According to HSE06 hybrid DFT, Y incorporated on the Sc sublattice (Y_Sc) (next to 2 Cu and 10 Si) in Sc2CuSi3 (Fmmm, #69) (1 in 12) has an electronic DOS in a window of about ±0.4 eV centered on the Fermi energy of 0.258 states/eV per atom.

At the OFR2 level, a neutral Cu-site vacancy (V_Cu) in NiCu2Al4 (I4/mmm, #139) (28-atom cell) shows an electronic DOS in a window of about ±0.4 eV centered on the Fermi energy of 0.267 states/eV per atom.